gas-phase reaction Ru(chd)(CO)2 + SiH3OH → RuH(OSiH3)(chd)(CO)2, second reactant: a molecular model of a lone silanol, in its smallest model; surface modeled: silica; chd: 1,3-cyclohexadiene / ωB97M-V//ωB97X-D3(BJ) (remark: not checked against measurements) / H(TS) − H(separated reactants) at 298 K on the singlet (S = 0) surface: 71.7 kJ/mol
InCl3 adsorbate on Si(111) with a complete Si–H termination layer, 0.87 intact molecules per nm² / rev-vdW-DF2//r2SCAN+rVV10 (remark: not checked against measurements; counts from the monomer, though the vapour can be largely dimers) / adsorbate binding energy E_b (more negative = stronger binding): -0.58 eV
Ru(0001) (clean surface), reaction Ru(tmm)(CO)3 → C7H5O3Ru* + H* (by C-H scission; Ru(tmm)(CO)3 = tricarbonyl(trimethylenemethane)ruthenium) at a full inhibitor layer of CF3COOH (bound by CF3COOH → C2O2F3* + ½ H2; 6.3 per nm²), simulation cell cross-section 1.57 nm² / r2SCAN+rVV10 (remark: not checked against measurements; a surface atom is drawn up, over an unknown barrier; from a constrained structure, not a true saddle; the inhibitors move aside, over an unknown barrier) / transition-state energy relative to the separated reactants: 6.59 eV / E_TS − E_IS, with the adsorbed state as initial state (IS): 6.95 eV / shift of the transition-state energy by the inhibitor, inhibited less uninhibited surface, each at its best site: 10.22 eV
a-In–Ga–Zn–O with cation ratio In:Ga:Zn = 2:2:1, Zn atom (bonded to 4 O; to 3 O without the defect; 2.51 Å from the defect) at interstitial H (charge -1; as a hydroxyl; nearest metals In at 2.5 Å, Zn at 2.5 Å, In at 2.9 Å, Zn at 3.0 Å and In at 3.2 Å) / DFT-r2SCAN (remark: not checked against measurements; a learned potential made the glass; metals trap two of the electrons, and in HSE06 such forms are almost never as stable as charge +1; includes a lasting rearrangement of the glass; without the cell's charged background, about 0.2 eV higher per unit of positive charge; with the core hole its sign may differ) / initial-state chemical shift of the Zn 1s binding energy from its mean in the defect-free film: 0.10 eV / Zn 1s BE shift (initial state only, same atom, defective minus pristine): -0.37 eV
Zn/Si co-doped rocksalt GaN with 4.17% Zn and 4.17% Si on the cation sites, zero stress, one Ga44Zn2Si2N48 special quasirandom structure (SQS) / DFT-PBEsol (remark: not checked against measurements) / lattice parameter a: 4.213 angstrom
single H atom inserted into amorphous WSi2, in one cell, at the highest saddle of the easiest endless path, with nearby atoms W 1.82, W 1.85, Si 2.01, Si 2.05 Å away / DFT-r2SCAN (remark: a learned potential made the glass) / imaginary vibrational frequency of H in the fixed host (lowest of three modes): 457 cm⁻¹ / second-highest of the three vibrational frequencies of H in the frozen host: 926 1/cm / highest of the three H vibrational frequencies with host atoms fixed: 1575 1/cm
lanthanum-doped monoclinic ZrO2, S.G. P21/c, 6.25% cation-site doping, O-site vacancies 1.56% compensating and 1.56% uncompensated, zero stress, one Zr30La2O62 special quasirandom structure (SQS) / DFT-HSE06 (remark: not checked against measurements) / mean static relative permittivity at constant strain: 20.4 / ⟨ε_∞⟩: 4.70 / lowest principal static κ at fixed strain: 17.3 / middle principal static relative permittivity at fixed strain: 21.1 / highest principal static k value at fixed strain: 22.8
bixbyite In2O3 [#206], interstitial Pt / r2SCAN with HSE06 band edges (remark: a further charge may be stable; a lower state may be missing) / q_max (stable charge states): 4 e / minimum stable charge q_min: 0.00 e
Cu(CH3NC(CH3)NCH2) adsorbed on Al-terminated θ-CuAl2(001) / r2SCAN+rVV10//rev-vdW-DF2 (remark: the same calculation in rev-vdW-DF2 missed its lab check; some starts fell apart, so it may be short-lived) / reaction energy to form it from solid copper and gaseous CH4, NH3 and H2: 4.02 eV
Ba-doped polar orthorhombic HfO2 (Pca2₁) with Ba on 3.12% of cation sites and charge-compensating vacancies on 1.56% of O sites, one Hf31BaO63 quasi-random supercell as a single-domain (001) film, equibiaxial strain of +2%, Voigt axes set with 1 on the long axis and 3 on the polarization vector counted from the fluorite structure / DFT-r2SCAN (remark: not checked against measurements) / piezoelectric tensor element e33: -2.34 C/m² / piezoelectric tensor element e31: -4.18 C/m² / piezoelectric tensor element e32: -2.38 C/m² / piezoelectric tensor element e15: -0.81 C/m² / piezoelectric tensor element e24: 0.20 C/m²
Sr-doped polar orthorhombic HfO2 (Pca2₁) with Sr on 3.12% of cation sites and charge-compensating vacancies on 1.56% of O sites, (111) film, in-plane biaxial strain -3%, a single quasi-random Hf31SrO63 configuration, best (lowest) unconstrained path found for reversing P in 32 f.u. / HSE06 on r2SCAN+rVV10 geometries (remark: not checked against measurements; the path passes a structure below both polar states) / ferroelectric switching barrier: 23.3 meV per formula unit
CoCp(CO)2 adsorbed on bare α-Al2O3(0001), 0.73 intact molecules per nm² / HSE06-D3//r2SCAN+rVV10 (remark: not checked against measurements) / adsorbate binding energy E_b (more negative = stronger binding): -1.68 eV
SiON wet-etch step in which HF2⁻ cleaves the Si-O bond of the model cluster Si(NH2)3-OSiH3 in water, extra explicit waters: 3, etchant: 1 M, mechanism: associative / ωB97M-V/C-PCM//B3LYP-D4 (remark: this method missed its lab check) / ΔG of the reactant complex vs. separated reactants (25 °C): 38.9 kJ/mol / free energy of the Si–F bond-forming transition state TS1 relative to the isolated reactants at 25 °C: 45.2 kJ/mol / ΔG for forming the first intermediate, an adduct, from the separate reactants at 25 °C: -17.2 kJ/mol / free energy of the second transition state (2 hydrogen transfers) with respect to the isolated reactants at 25 °C: 45.0 kJ/mol / ΔG(separated reactants → adduct Int2) at 25 °C: 37.7 kJ/mol / Gibbs energy of the third activated complex (breaking of the Si-O bond and transfer of H) minus that of the separated reactants at 25 °C: 58.5 kJ/mol
amorphous Si3N4 with 4.3 NH2 and 4.3 NH per nm², reaction N-H* + Hf(OtBu)4 → N-Hf(OtBu)3* + tBuOH (Hf(OtBu)4 = tetrakis(tert-butoxo)hafnium), 2.33 nm² cell, gas at 10 Pa / transition-state theory on rev-vdW-DF2//r2SCAN+rVV10 (remark: this method missed its lab check on sticking probabilities; its edge-sharing tetrahedra may be unusually reactive; one patch of a glass that a learned potential made; the slab has a lower form) / log₁₀ of the net reaction rate per surface site (s⁻¹) at 150 °C, side reactions ignored: 1.0 / log₁₀ of the net reaction rate per surface site (s⁻¹) at 250 °C, side reactions ignored: -0.6 / log₁₀ of the net reaction rate per surface site (s⁻¹) at 350 °C, side reactions ignored: -1.6 / log₁₀ of the net reaction rate per surface site (s⁻¹) at 450 °C, side reactions ignored: -2.3
Pca2_1 ZrO2(001) ferroelectric capacitor with RuAl(110) top and bottom electrodes in short circuit, film: 8 cation layers, single domain, electrodes: CsCl-type RuAl strained to film, interfaces: abrupt, polarization reference: cubic fluorite / TASK on r2SCAN+rVV10 geometries (remark: the same calculation in HSE06 missed its lab check) / electron Schottky barrier height with polarization pointing away from the interface: 1.92 eV / n-type SBH (polarization into the interface): 2.12 eV / hole SBH at the interface on the tail side of the polarization vector: 3.20 eV / hole Schottky barrier height with polarization pointing toward the interface: 3.00 eV
Al(111) slab, initially bare, with S surface coverage of 14.5 atoms per square nanometre, removal of one surface atom as Al(g), 0.83 nm^2 surface supercell / rev-vdW-DF2//r2SCAN+rVV10 (remark: not checked against measurements; a rebuilt layer, which a real surface needn't reach; an upper bound) / lowest removal energy found among the sites, with any ligands supplied by the surface: 3.60 eV
aqueous Si–N bond cleavage in Si(NH2)2F-NHSiH3 (Si3N4 cluster model) by H2O with the assistance of HF, extra explicit waters: 3, etchant: 1 M, mechanism: associative / PBE0-D3(BJ)/SMD//B3LYP-D4 (remark: this method missed its lab check) / Int3 adduct free energy vs. free reactants (25 °C): -43.7 kJ/mol / relative Gibbs energy of TS4 (Si-O bond forming, 25 °C, separated reactants = 0): -29.1 kJ/mol / Gibbs free energy of the fourth intermediate (adduct) relative to the separated reactants at 25 °C: -27.5 kJ/mol / ΔG‡ of TS5 measured from the separated reactants (2 H transfers, 25 °C): -24.2 kJ/mol / ΔG of the fifth intermediate (adduct) vs. separated reactants at 25 °C: -32.1 kJ/mol / Gibbs energy of the sixth transition state relative to the separated reactants (2 H transfers, 25 °C): -23.0 kJ/mol
WSi2 [#139], free-standing (101) slab, 2.97 nm thick,, atomic layers: 30, termination: Si on W (both surfaces), as-cut outer layer spacing: 0.99 Å / PBEsol + non-self-consistent spin-orbit coupling on rescaled r2SCAN geometries / g(E_F), electronic density of states per atom at the Fermi level: 0.252 states/(eV atom)
Ge(100)-(2×1), with one OH and one H on each dimer, and every OH on the same side of the row, reaction O-H* + AlCl3 → O-AlCl2* + HCl (first ligand exchange), 1.28 nm² cell / transition-state theory on HSE06-D3(BJ)//r2SCAN+rVV10 (remark: r2SCAN+rVV10 missed its lab check on barriers; the products lie above the transition state) / log k (base 10, s⁻¹) referenced to the adsorbed state, T = 100 °C: 1.3 / log k (base 10, s⁻¹) referenced to the adsorbed state, T = 200 °C: 3.6 / log k (base 10, s⁻¹) referenced to the adsorbed state, T = 300 °C: 5.2 / log k (base 10, s⁻¹) referenced to the adsorbed state, T = 400 °C: 6.3
the reaction Rh(Me-amd)(CO)2(g) + 6 N2O(g) → Rh(s) + 4 CO2(g) + 2 HCN(g) + 7/2 H2(g) + 6 N2(g), Me-amd: N,N'-dimethylacetamidinate / ωB97M-V with measured sublimation enthalpies (remark: this method missed its lab check) / reaction enthalpy at 298 K: -16.70 eV
rearranged form of fluorinated rutile TiO2(110), with terminal F and bridging F, after replacing 1.7 O per nm² by 2 F each, 1.15 nm^2 surface supercell / r2SCAN+rVV10 (remark: a rebuilt layer, which a real surface needn't reach; sensitive to the slab's thickness) / vacuum level offset between the modified and unmodified surfaces (modified minus unmodified), referenced to the bulk-like region of the slab: -0.02 eV
bare AlN(10-10), Cl atom (bonded to Al of the surface) of reacted BCl3 (split into BCl2 (on Al and N) and Cl (on Al)), coverage 1.08 per nm² / PBEsol ΔSCF on r2SCAN+rVV10 geometries (remark: not checked against measurements; other products may be lower) / Cl 2p3/2 CLS vs. B-bonded Cl in gas-phase BCl3: -3.84 eV
amorphous HfSiO4, one triplet O2 molecule / transition-state theory on rev-vdW-DF2 on r2SCAN+rVV10 geometries (remark: not checked against measurements; a learned potential made the glass; the search can miss sites where the gas takes an electron or reacts; uncertain by an order of magnitude or more; a real film may be far more permeable; in some cells the energy may include a settling of the glass) / median log10 gas permeability over 5 cells (mol·m⁻¹·s⁻¹·Pa⁻¹, dilute limit, 25 °C): -41.7 / median log10 gas permeability over 5 cells (mol·m⁻¹·s⁻¹·Pa⁻¹, dilute limit, 200 °C): -32.0 / median log10 gas permeability over 5 cells (mol·m⁻¹·s⁻¹·Pa⁻¹, dilute limit, 400 °C): -27.0 / median log10 gas permeability over 5 cells (mol·m⁻¹·s⁻¹·Pa⁻¹, dilute limit, 900 °C): -21.8
Al substituting for In, with H added, near the a-HfO2/a-In3GaZn2O8 interface, at a depth of 1.5 Å in amorphous In3GaZn2O8 from interface 1 / TASK (remark: one site in one model; one charge is only metastable; the passivant doesn't stay bonded at the defect; its depth differs with its charge; the same calculation in HSE06 missed its lab check) / +1/0 trap level above the valence band edge of amorphous In3GaZn2O8: 4.99 eV